Computed values

crystal	symmetry	case	method	result
GaN	P6₃mc, No. 186	Be_i at a pure-edge threading dislocation with b = 1/3⟨11-20⟩, Burgers vector 1/3⟨11-20⟩, line along [0001], glide plane (1-100), core structure: 8 ring, one defect per 10.4 Å of line	r²SCAN	distance between Be and its closest neighboring atom at the core, charge 0 1.63 Å; Löwdin charge on Be at the dislocation core in charge state 0 1.57 e; distance from the dislocation core center to the most stable site, q = 0 3.4 Å; excess Voronoi volume, in the undecorated dislocation core, of the lowest-energy site for defect charge 0 4.2 %
InP	F-43m, No. 216	Be_In at the P core of the perfect 60° dislocation, Burgers vector 1/2⟨110⟩, line along ⟨110⟩, glide plane (111), core structure: glide set, with a 5/7 ring and a single period, one defect per 16.7 Å of line	r²SCAN	nearest-neighbour distance of Be in the bulk, charge state -1 2.26 Å; Löwdin charge of Be in the bulk, charge state -1 1.37 e